| compound | space group | system | theory | remark | result |
|---|---|---|---|---|---|
| ZrNi$_2$Al$_5$ | C2/m | - | r2SCAN | - | a-axis lattice constant 5.649 Å; cell length b 5.648 Å; length of lattice vector c 7.768 Å |
| LiCd$_2$GaSeS$_3$ | Cm | - | PBEsol | - | orientationally averaged effective hole mass (harmonic average) 0.446 m_0; arithmetic mean of the Voigt and Reuss shear moduli 18.12 GPa; Hill Young's modulus E$_H$ 48.56 GPa; frequency of the highest optical mode at Γ in the computed cell 360.0 1/cm; alloy formation enthalpy from the I$\bar{4}$2m parent compounds LiCd$_2$GaS$_4$ and LiCd$_2$GaSe$_4$ 2.653 meV/atom; Poisson's ratio (Voigt–Reuss–Hill average) 0.340 |
| Mo$_4$S$_4$Se$_3$Te | Cm | neutral Se vacancy defect (site 1 of 3), pure-element reservoirs, 24-atom supercell | HSE06+D3(BJ) | doubtful: it includes the strain energy of another functional's geometry | defect formation enthalpy ΔH$_f$ 3.72 eV |
| CaZnOS (calcium zinc oxysulfide) | P6$_3$mc | - | PBEsol | - | V/N 16.9 Å3/atom |